DFT results

DFT-PBEsol gives Ba5V5O14 (P-3m1) (+1% biaxial strain in the (0001) plane) a D(E) averaged from about 0.4 eV below to about 0.4 eV above E$_{F}$ of 0.398 states/eV per atom, a spin polarization near the Fermi level of 51.08 % and a max. atomic spin moment m$_{s}$ of 1.121 μ_B.

LAK predicts that Y6As5S (C2/m) has a D(E) averaged from about 0.4 eV below to about 0.4 eV above E$_{F}$ of 0.163 states/eV per atom.

DFT-PBEsol predicts that Co$_{11}$Si$_{5}$ (No. 221) has a D(E) averaged from about 0.4 eV below to about 0.4 eV above E$_{F}$ of 1.113 states/eV per atom, a spin polarization near the Fermi level of -57.97 %, a c$_{11}$ of 231.4 GPa, a c$_{12}$ of 243.2 GPa, a c$_{44}$ of 142.4 GPa and a max. atomic spin moment m$_{s}$ of 1.345 μ_B.

DFT-PBEsol gives In$_{3}$Al$_{3}$Rh$_{2}$ (No. 26) (2 GPa) a D(E) averaged from about 0.4 eV below to about 0.4 eV above E$_{F}$ of 0.360 states/eV per atom.